Q: What does r2SCAN+rVV10 give for Al(CH3)3 on mono-Cl-terminated Si(100)-2×1 (one Cl per dimer atom) (coverage 0.85 × 10¹⁴ cm⁻², molecular state) (remark: at best metastable, as a reacted form is lower in r2SCAN+rVV10)?
A: The shortest nonbonded Al···Cl distance between adsorbate Al and surface Cl is 2.96 angstrom.